First-principles data

| crystal | space group | case | method | result |
|---|---|---|---|---|
| Zr2Cu2GeSiSb2 | P-4m2 | on the lattice of Zr2Cu2GeSiAs2 | OFR2 | DOS within ~0.2 eV of EF 0.207 states/eV per atom |
| GaCu₂Rh | P4/mmm, #123 | uniaxially strained by +3% along [110] | HSE06 | calculated band gap Eg 0.00 eV |
| Pt₂TiS₂Se₄ | C2/m, #12 | - | r2SCAN+SOC | calculated minimum direct band gap 0.464 eV |
| GaCuPdIr | F4̄3m, #216 | -1% (001) biaxial strain | SOGGA | softest optical mode frequency at q = 0 (negative if unstable) 146.5 1/cm |